Mn2Pd4SnSb in R-3m, no. 166, bismuth substituting for antimony, 1-in-4 replacement / r2SCAN meta-GGA / substitutional energy 0.6 eV